Simulation summary

a single Hf adatom at an A step (with a square microfacet) of Ir(111) by transition-state theory on RPBE with r2SCAN+rVV10's prefactor (remark: the same calculation in r2SCAN+rVV10 missed its lab check on barriers) -> rate per path of descending the step by a hop (25 °C) 0.0042 s⁻¹, rate per path of descending the step by a hop (100 °C) 3.8 s⁻¹, rate per path of descending the step by a hop (250 °C) 8900 s⁻¹, rate per path of descending the step by a hop (400 °C) 660000 s⁻¹
Ca at the Σ3 (111)[1-10] symmetric tilt grain boundary of bcc Mo, one segregated atom for every 0.69 nm² of boundary by r2SCAN (remark: not checked against measurements) -> free-surface segregation energy from a substitutional site in bulk Mo (negative if bound) (solute at its most stable site on either fracture surface) -4.53 eV